With RPBE at r2SCAN's lattice, we obtain for the hydrogen interstitial in alpha-quartz SiO$_{2}$ in P3$_{2}$21 (charge -1, C1 symmetry, local vibrational mode: the highest of 3, mainly a stretch of Si-H) a harmonic vibrational wavenumber of 2057 cm^-1.
Calculations on interstitial C next to interstitial N in diamond cubic Si in Fd-3m (charge -1, Cs symmetry, local vibrational mode: the highest of 6, mainly a stretch of Si-C) with PBEsol at r2SCAN's lattice yield an ω$_{harm}$ (64-site cell, 1 k-point) of 1125 cm^-1.
With DFT (r2SCAN), we obtain for carbon replacing aluminum neighboring carbon replacing oxygen in alpha-Al$_{2}$O$_{3}$ in R$\bar{3}$c (charge +3, C1 symmetry, local vibrational mode: the highest of 4, shared by the defect's C and C) (remark: its lab check passed, but had no case like this; the structure may be metastable in r2SCAN) a harmonic vibrational wavenumber of 1311 cm^-1 and a harmonic LVM frequency ω of the doubly ¹³C-labeled defect (both ¹²C replaced) of 1264 cm^-1.
With RPBE at r2SCAN's lattice, we obtain for nitrogen replacing oxygen in wurtzite ZnO in P6$_{3}$mc (charge -1, C3v symmetry, local vibrational mode: the 2nd highest of 3, mainly a stretch of Zn-N) (remark: its lab check passed, but had no case like this) a harmonic vibrational wavenumber of 622 cm^-1.
With DFT (r2SCAN), we obtain for S on O's site next to interstitial H in monoclinic HfO2 in P21/c (charge -1, at a 3-fold site of O, C1 symmetry, local vibrational mode: the 2nd highest of 3) a harmonic vibrational wavenumber of 1207 cm^-1 and a harmonic wavenumber with deuterium substituted for the hydrogen atom of the defect of 871 cm^-1.
Calculations on titanium replacing silicon neighboring the hydrogen interstitial in 4H-SiC in P6$_{3}$mc (4H polytype, charge -1, Cs symmetry, local vibrational mode: the highest of 3, mainly a stretch of Ti-H) with DFT (r2SCAN) yield a harmonic vibrational wavenumber of 1721 cm^-1 and a harmonic wavenumber with deuterium substituted for the hydrogen atom of the defect of 1235 cm^-1.
With PBEsol at r2SCAN's lattice, we obtain for phosphorus replacing silicon neighboring the hydrogen interstitial in β-Si$_{3}$N$_{4}$ in P6$_{3}$/m (charge 0, Cs symmetry, local vibrational mode: the 3rd highest of 3, mostly of atoms other than the defect's H, in a phonon gap) (remark: its lab check passed, but had no case like this) a harmonic vibrational wavenumber of 790 cm^-1.